First-principles data

According to r2SCAN, Ta2AlLuO8 (space group P2/m) has a hole mass (harmonic mean over directions) of 2.317 m_e.
According to TASK, YCuGeS4 (space group I-4) has a hole mass (harmonic mean over directions) of 3.038 m_e.
At the r2SCAN level, V2HfSrO8 (space group P-3m1) (remark: doubtful) shows a hole mass (harmonic mean over directions) of 2.124 m_e.
According to WC, LaNa2RbI6 (space group R3) (remark: doubtful) has a hole mass (harmonic mean over directions) of 1.039 m_e.
At the PBEsol level, NaK2OBr (space group P4/mmm) (remark: doubtful) shows a hole mass (harmonic mean over directions) of 1.256 m_e.
According to PBEsol, PbMgP2O8 (space group C2/m) has a hole mass (harmonic mean over directions) of 2.034 m_e, a shear modulus (Hill average) of 50.64 GPa, a Young's modulus (Hill average) of 124.0 GPa, a Poisson's ratio (Hill average) of 0.225 and a longitudinal speed of sound in a polycrystal of 5.423 km/s.
At the r2SCAN+D3(BJ) level, InGaSSe2 (space group R3m) shows a hole mass (harmonic mean over directions) of 0.548 m_e.
At the PBEsol level, Ga2Ag2S3Te (space group C2) shows a hole mass (harmonic mean over directions) of 0.247 m_e, a shear modulus (Hill average) of 19.22 GPa, a Young's modulus (Hill average) of 52.35 GPa, a highest zone-centre vibration of the computed cell of 336.8 cm⁻¹, a Poisson's ratio (Hill average) of 0.362 and a longitudinal speed of sound in a polycrystal of 4.116 km/s.
According to AM05, Ga4Al2PAs5 (space group Pmm2) has a hole mass (harmonic mean over directions) of 0.177 m_e.
According to r2SCAN, ScNbO4 (space group I41/a) has a hole mass (harmonic mean over directions) of 1.848 m_e and an energy relative to the P2/c structure of 29.28 meV/atom.
At the r2SCAN+D3(BJ) level, Ag2TeF6 (space group R-3) (remark: doubtful) shows a hole mass (harmonic mean over directions) of 6.012 m_e.
At the TASK level, ZnAsS3 (space group C2/m) shows a hole mass (harmonic mean over directions) of 0.722 m_e.
At the r2SCAN+D3(BJ)-ATM level, SnCaAs2 (space group I-42d) shows a hole mass (harmonic mean over directions) of 0.346 m_e.
At the r2SCAN+D3(BJ) level, Be2Ge2PBiAs2 (space group C2) shows a hole mass (harmonic mean over directions) of 0.155 m_e and an energy of mixing from Be2Ge2PAs3 and Be2Ge2PBi3 in the C2 structure of 23.66 meV/atom.
According to r2SCAN, HgAsP (space group R3m) has a hole mass (harmonic mean over directions) of 0.325 m_e, a shear modulus (Hill average) of 13.17 GPa, a Young's modulus (Hill average) of 33.50 GPa, an elastic constant C11 of 95.74 GPa and an elastic constant C12 of 19.97 GPa.
At the LAK level, Na2Li2SeTe (space group P4mm) (remark: doubtful) shows a hole mass (harmonic mean over directions) of 0.676 m_e.
At the PBEsol+D3(BJ) level, Pb2MgI6 (space group C2/m) shows a hole mass (harmonic mean over directions) of 0.717 m_e.
At the PBEsol level, TiMg6O8 (space group Fm-3m) shows a hole mass (harmonic mean over directions) of 1.991 m_e, a shear modulus (Hill average) of 101.8 GPa, a Young's modulus (Hill average) of 246.0 GPa, an elastic constant C11 of 248.5 GPa and an elastic constant C12 of 86.44 GPa.
According to LDA, LiCsTe (space group P-6m2) (remark: doubtful) has a hole mass (harmonic mean over directions) of 0.843 m_e.
At the optB88-vdW level, Ga2SeI4 (space group I4/mmm) shows a hole mass (harmonic mean over directions) of 0.881 m_e.
According to GLLB-SC, Mg2CaSb2 (space group P-3m1) has a hole mass (harmonic mean over directions) of 0.266 m_e.
According to r2SCAN+SOC, BaFrF3 (space group R3c) has a hole mass (harmonic mean over directions) of 1.733 m_e.
At the PBEsol level, CaCsI3 (space group Cmcm) shows a hole mass (harmonic mean over directions) of 0.856 m_e, a shear modulus (Hill average) of 7.40 GPa, a Young's modulus (Hill average) of 19.09 GPa, a Poisson's ratio (Hill average) of 0.290 and a longitudinal speed of sound in a polycrystal of 2.400 km/s.
According to HSE06, La2SeSCl2 (space group Pmn2_1) has a hole mass (harmonic mean over directions) of 0.713 m_e, a shear modulus (Hill average) of 30.46 GPa, a Young's modulus (Hill average) of 78.92 GPa, a highest zone-centre vibration of the computed cell of 250.0 cm⁻¹, an energy of mixing from LaSeCl and LaSCl in the Pnma structure of 6.035 meV/atom and a Poisson's ratio (Hill average) of 0.295.
At the mBJ level, K2CaPbO4 (space group P2/m) shows a hole mass (harmonic mean over directions) of 2.843 m_e.
According to r2SCAN, Zn3CdMgO5 (space group Imm2) has a hole mass (harmonic mean over directions) of 0.712 m_e.
According to LAK, Rb2SeI4 (space group I4/mmm) has a hole mass (harmonic mean over directions) of 3.740 m_e.
According to PBEsol, Al2NP (space group Pmc2_1) has a hole mass (harmonic mean over directions) of 0.440 m_e, a shear modulus (Hill average) of 64.10 GPa, a Young's modulus (Hill average) of 164.7 GPa, a Poisson's ratio (Hill average) of 0.285 and a Vickers hardness (empirical estimate) of 9.679 GPa.
At the r2SCAN level, ScAlWO6 (space group P312) shows a hole mass (harmonic mean over directions) of 1.796 m_e.
According to HSE06, CdFrCl3 (space group P6_3/mmc) (remark: doubtful) has a hole mass (harmonic mean over directions) of 1.423 m_e.
At the HSE06 level, In5Sb3As2 (space group C2) (remark: doubtful: the gap is so narrow that the bands may be inverted) shows a hole mass (harmonic mean over directions) of 0.046 m_e.
At the PBEsol level, LuY3O8 (space group Cm) (remark: doubtful) shows a hole mass (harmonic mean over directions) of 2.124 m_e.